At the ωB97X-D3(BJ) level, the protonolysis reaction ScCl3(g) + PH3(g) → Sc(PH2)Cl2(g) + HCl(g) shows a Sc-P distance (new bond in the first product) of 2.50 Å, a Sc-P Mayer bond order (new bond in the first product) of 1.06, a Hirshfeld charge on the Sc in the first product of 0.65 e, a H-Cl distance (new bond in the second product) of 1.28 Å and a H-Cl Mayer bond order (new bond in the second product) of 0.99.